First-principles data

Within rev-vdW-DF2, orthorhombic AlBN2 (space group Amm2) (P = 2 GPa) (remark: doubtful) is found to have an average electron effective mass of 0.67 m₀.

monoclinic CrTi2VC4 (space group C2/m) was studied in r²SCAN, where its unit cell dimension a equals 9.909 Å, its b lattice parameter equals 2.970 Å, its length of lattice vector c equals 5.149 Å, its mass density equals 5.488 g/cm^3, its average nearest-neighbor distance equals 2.088 Å and its lattice parameter β (conventional cell) equals 99.84 degrees.

Within GGA-PBE, orthorhombic HfZrTiN3 (space group Imm2) ((001) in-plane biaxial strain of +0.8%) is found to have a calculated E_gap of 0.00 eV.

monoclinic Mn2Ni4ZnGe (space group C2/m) (uniaxially strained by +2.4% along [001]) was studied in GGA-PBEsol, where its unit cell dimension a equals 7.591 Å, its b lattice parameter equals 3.727 Å, its length of lattice vector c equals 7.588 Å, its mass density equals 8.627 g/cm^3, its average nearest-neighbor distance equals 2.471 Å and its shortest Mn–neighbor distance in the first coordination shell equals 2.465 Å.

Within GGA-PBEsol, hexagonal ordered Ru2Ge0.5Si0.5 (space group P-6m2) (remark: doubtful: it includes the strain energy of another functional's geometry) is found to have a formation enthalpy of -0.04 eV atom⁻¹.

Within MACE-MPA-0 (machine-learned potential), rhombohedral TaNbCr3Mn (space group R3m) is found to have a VRH shear modulus G of 64.59 GPa, a Young's modulus E in the Hill approximation of 176.3 GPa, an elastic modulus C11 of 315.9 GPa, an elastic modulus C12 of 175.1 GPa, an elastic modulus C13 of 165.5 GPa and an elastic modulus C33 of 306.4 GPa.

Within RPBE, cubic Ir3RhAl4 (space group Im-3m) (remark: doubtful) is found to have a DOS near EF (about ±0.2 eV) of 0.275 states/eV per atom.

As measured, Sb2Se3 (phase not stated) has a smallest direct gap of 1.17 eV (polycrystal, stoichiometric). Within GGA-PBE, monoclinic antimony triselenide (space group P2_1/m) is found to have a calculated minimum direct band gap of 0.265 eV.

Within MS2, rhombohedral PbSiCTe (space group R3m) (remark: doubtful: it includes the strain energy of another functional's geometry) is found to have a formation enthalpy of 0.69 eV atom⁻¹.

Within PET-OMAD-S+D3(BJ) (machine-learned potential), MgScSe2I (space group I-4m2) (at 6 GPa) (remark: without LO-TO splitting) is found to have an ω_max(Γ) of 361 1/cm.

Within MACE-MPA-0 (machine-learned potential), rhombohedral CaNiO2 (space group R-3m) is found to have a cell volume per atom of 11.5 Å³ per atom.

Within GGA-PBE, monoclinic NaLaAg2Zn2 (space group Cm) (uniaxially strained by +1.6% along [010]) is found to have a cell volume per atom of 22.7 Å³ per atom.